Cd3S2Se (space group P3m1, No. 156) by DFT-PBE → shear modulus (VRH average) 16.33 GPa, VRH-averaged elastic modulus E 44.23 GPa, elastic tensor component C11 77.41 GPa, elastic tensor component C12 39.25 GPa, elastic tensor component C13 34.55 GPa
vanadium aluminum carbide MAX phase by MS2 → calculated energy gap 0.0 eV; vs experiment: band gap = 0 eV (MAX phase, a metal, no gap)